Simulation summary

We ran RPBE on rescaled r2SCAN geometries on H trapped at a vacancy of Ti in Ti2AlC (P63/mmc) (H next to 3 Ti, one Al atom moved from its own site to a site of Ti, including the vacancy's formation, H taken from H2 gas, removed Ti referred to the pure element) (remark: not checked against measurements) and found that its heat of solution without zero-point correction is 3.38 eV and its ZPE-corrected solution energy (ZPE from r2SCAN) is 3.44 eV.
We ran PBEsol on rescaled r2SCAN geometries on N bound to the Si vacancy in orthorhombic TiSi (No. 62) (vacancy creation plus N insertion beside 5 Ti, NH3 dissociating to supply N and give off H2, removed Si at the pure element's chemical potential) (remark: not checked against measurements) and found that its heat of solution without zero-point correction is 1.94 eV and its ZPE-corrected solution energy (ZPE from r2SCAN) is 1.51 eV.
When the H_i defect in cubic RuTi (No. 221) (H absorbed from H2 gas into its preferred site, coordinated to 2 Ru and 2 Ti) is calculated with r2SCAN+rVV10 on rescaled r2SCAN geometries (remark: not checked against measurements), the heat of solution without zero-point correction is 0.49 eV and the ZPE-corrected solution energy (ZPE from r2SCAN) is 0.58 eV.
We ran PBEsol on r2SCAN geometries on interstitial Al in amorphous MgSiO3 (charge state q = +3, electron chemical potential at midgap, average over the cells' most stable sites) (remark: not checked against measurements; a learned potential made the glass) and found that its dissolution energy relative to bulk Al is -2.41 eV and its solution energy relative to a free Al atom is -6.22 eV.
We ran PBEsol on r2SCAN geometries on interstitial Co in amorphous CaMgSi2O6 (charge state q = +2, electron chemical potential at midgap, average over the cells' most stable sites) (remark: not checked against measurements; a learned potential made the glass) and found that its dissolution energy relative to bulk Co is 2.09 eV and its solution energy relative to a free Co atom is -3.73 eV.
We ran RPBE on rescaled r2SCAN geometries on H bound to the Ni vacancy in orthorhombic Ni2Si (No. 62) (energetically most favorable Ni site, H adjacent to 2 Ni and 1 Si, including the cost of creating the vacancy, relative to gas-phase H2 and elemental Ni) (remark: not checked against measurements) and found that its heat of solution without zero-point correction is 1.90 eV and its ZPE-corrected solution energy (ZPE from r2SCAN) is 1.94 eV.
We ran r2SCAN+rVV10 on one Kr atom in borophosphosilicate glass with three B and two P to 14 Si (modelled as Si28B6P4O75) (at one cell's lowest site, centred 3.06 Å from the nearest atom of the undisturbed glass, closest contact Kr to O 3.18 Å) (remark: not checked against measurements; the glass is a bond-switching model) and found that its energy of solution from the gas phase (negative if energetically favourable) is -0.27 eV and its ΔZPE of dissolution is 0.01 eV.
We ran RPBE on r2SCAN geometries on an extra Zr atom in amorphous Ru50Ta50 (relaxed from the largest voids, mean over sites) (remark: not checked against measurements; a learned potential made the glass) and found that its dissolution energy relative to bulk Zr is 0.36 eV.
We ran r2SCAN+rVV10 on one CO2 molecule in SiO2 glass with six Si atoms per OH group (represented by Si36O75H6) (deepest energy well in a single cell, centered 2.85 Å from the closest atom of the undisturbed matrix, with a closest contact of 1.96 Å between O and H) (remark: not checked against measurements; the glass is a bond-switching model) and found that its energy of solution from the gas phase (negative if energetically favourable) is -0.53 eV and its ΔZPE of dissolution is 0.03 eV.
When interstitial Ru in amorphous HfAl2O5 (charge state q = -1, electron chemical potential at midgap, average over the cells' most stable sites) is calculated with HSE06 on r2SCAN geometries (remark: not checked against measurements; a learned potential made the glass; the glass settled further in some cells), the solution energy relative to a free Ru atom is -0.62 eV.
When an extra Ru atom in amorphous SiBCN with 8% H (charge -1, Fermi level at mid-gap, mean over cells' lowest sites) is calculated with r²SCAN (remark: not checked against measurements; the glass is a bond-switching model; the guest binds to a flaw of the glass in some cells; the glass settled further in some cells), the dissolution energy relative to bulk Ru is 1.54 eV and the solution energy relative to a free Ru atom is -4.73 eV.
We ran r2SCAN+rVV10 on r2SCAN geometries on interstitial Ru in amorphous Ta3N5 (defect charge 0, energetically preferred site of each cell, arithmetic mean over cells) (remark: not checked against measurements; a learned potential made the glass; charge or spin leaves the guest in some cells; the glass settled further in some cells) and found that its dissolution energy relative to bulk Ru is 0.42 eV and its solution energy relative to a free Ru atom is -6.25 eV.
When one H2O molecule in Al3O3N in the amorphous state (deepest energy well in a single cell, centered 1.6 Å from the closest atom of the undisturbed matrix, with a closest contact of 1.52 Å between H and O) is calculated with r2SCAN on r2SCAN+rVV10 geometries (remark: not checked against measurements; a learned potential made the glass; bonds of the glass change; for the intact gas, which may also react with the glass), the energy of solution from the gas phase (negative if energetically favourable) is 0.57 eV.
We ran RPBE on r2SCAN geometries on the Ru_Al defect in cubic Al3Sc (No. 221) (remark: not checked against measurements) and found that its heat of solution of ruthenium (references: bulk Ru and bulk Al) is -0.51 eV.
We ran r2SCAN+rVV10 on one CO molecule in a-C:H with 36 at.% H (modeled as C96H54) (deepest energy well in a single cell, centered 2.9 Å from the closest atom of the undisturbed matrix, with a closest contact of 2.68 Å between C and H) (remark: not checked against measurements; the glass is a bond-switching model; for the intact gas, which may also react with the glass) and found that its energy of solution from the gas phase (negative if energetically favourable) is -0.39 eV and its ΔZPE of dissolution is 0.02 eV.
We ran rev-vdW-DF2 on r2SCAN+rVV10 geometries on one Ne atom in AlN in the amorphous state (deepest energy well in a single cell, centered 2.34 Å from the closest atom of the undisturbed matrix, with a closest contact of 2.41 Å between Ne and Al) (remark: not checked against measurements; a learned potential made the glass) and found that its energy of solution from the gas phase (negative if energetically favourable) is 1.32 eV.
When I bound to the Cu vacancy in tetragonal CuAl2 (No. 140) (I coordinated by 3 Cu and 10 Al, one Al displaced from its site onto the Cu sublattice, vacancy formation energy included, I referenced to I2 gas and removed Cu to elemental Cu) is calculated with PBEsol on rescaled r2SCAN geometries (remark: not checked against measurements), the heat of solution without zero-point correction is 2.82 eV and the ZPE-corrected solution energy (ZPE from r2SCAN) is 2.84 eV.
When an extra W atom in amorphous Ru72B28 (relaxed from the largest voids, mean over sites) is calculated with r²SCAN (remark: not checked against measurements; a learned potential made the glass), the dissolution energy relative to bulk W is 0.79 eV and the dissolution energy at the saddle point of the lowest-barrier hop, relative to bulk W is 2.68 eV.
We ran RPBE on rescaled r2SCAN geometries on O bound to the Pt vacancy in cubic PtAl2 (No. 225) (O coordinated by 3 Al, vacancy formation energy included, O referenced to O2 gas and removed Pt to elemental Pt) (remark: not checked against measurements) and found that its heat of solution without zero-point correction is 0.09 eV and its ZPE-corrected solution energy (ZPE from r2SCAN) is 0.11 eV.
We ran PBEsol on r2SCAN geometries on an extra Ca atom in organosilicate glass (SiCOH) with one methyl group to three Si (charge +1, Fermi level at mid-gap, mean over cells' lowest sites) (remark: not checked against measurements; the glass is a bond-switching model) and found that its dissolution energy relative to bulk Ca is -0.24 eV and its solution energy relative to a free Ca atom is -2.35 eV.
When interstitial Mo in amorphous Si2N2O (charge state q = +1, electron chemical potential at midgap, average over the cells' most stable sites) is calculated with HSE06 on r2SCAN geometries (remark: not checked against measurements; a learned potential made the glass; the guest binds to a flaw of the glass in some cells; the glass settled further in some cells), the solution energy relative to a free Mo atom is -2.39 eV.
We ran RPBE on r2SCAN geometries on interstitial Ge in amorphous Ti42C17N41 (relaxation started from the biggest holes in the network, averaged over sites) (remark: not checked against measurements; a learned potential made the glass) and found that its dissolution energy relative to bulk Ge is 1.49 eV.
When Ag on Mo's site in MoSi2 (I4/mmm) is calculated with RPBE on r2SCAN geometries (remark: not checked against measurements; may not be converged with the cell's size), the heat of solution of silver (references: bulk Ag and bulk Mo) is 4.05 eV.
We ran RPBE on r2SCAN geometries on interstitial Ti in TaC (Fm-3m) (remark: not checked against measurements) and found that its dissolution energy of Ti, referenced to bulk Ti is 8.81 eV.